Computed values

We ran r2SCAN meta-GGA on Ho₃NiBi₃ [I4̄m2] and found that its ρ_calc is 10.27 g/cc, its formation energy with respect to competing phases is 28 meV atom⁻¹ and its total DOS at the Fermi energy is 0.13 per eV per atom.

When the (111) surface of AuGa2 [Fm-3m] is calculated with DFT (PBE), the workfunction is 4.16 eV.

When CoNiSi [Pnma] is calculated with r2SCAN meta-GGA (remark: the magnetic order is undecided), the net spin moment is 0.00 μB/atom.

When CuScO₂ doped to 10^20.07 cm⁻³ with magnesium, grown at 1100 °C in 10^−2 bar of hydrogen with anion and copper shares of 0.53 and 1 respectively, and subsequently annealed at 775 °C is calculated with r²SCAN (remark: hydrogen from H2 or its compound with the anion, whichever gives it the lower chemical potential), the acceptor level EA is 0.256 eV.

We ran rev-vdW-DF2 on Zr₂BBr₂ [R3̄m] and found that its heat of formation is -1.22 eV atom⁻¹.

When Mo4Sb [P4/nmm] is calculated with r2SCAN meta-GGA, the average volume per atom is 17.9 Å³ per atom.

When HfNI [Pmmn] is calculated with HSE06 hybrid DFT, the theoretical smallest valence-to-conduction band separation at the same k-point is 2.63 eV.

We ran r2SCAN meta-GGA on K2Cu9S6 [Pmm2] and found that its heat of formation is -0.48 eV atom⁻¹.

We ran optB86b-vdW on Ga₂Al₃Ge₃Te₄ [Pmn2₁] and found that its E_exf is 21.2 meV/Å^2.

We ran PBEsol on Si: the Si(001) surface with 1 Cl, 1 Ge and 3 H added, structure 4dd133 and found that its energy referenced to the starting point is -3.60 eV.

We ran DFT (PBE) on AcSi₂ [P6/mmm] and found that its average volume per atom is 23.7 Å³ per atom.

When C-terminated 3C-SiC(111) with 1/3 ML each of CCH, H and N is calculated with DFT (PBEsol), the grafting energy is -0.346 eV per site.